DFT results

Formula & Space group & Case & Method & Remark & Result \\
\hline
Ti2ZnN & Cmcm & - & DFT (LDA) & - & DOS near E$_{F}$ (about ±0.2 eV) 0.587 states/eV per atom \\
FrZnAs & P-6m2 & (11-20) surface, 10.6 Å film & r2SCAN+SOC & doubtful: it includes the strain energy of another functional's geometry & γ$_{surf}$ 0.30 J/m^2 \\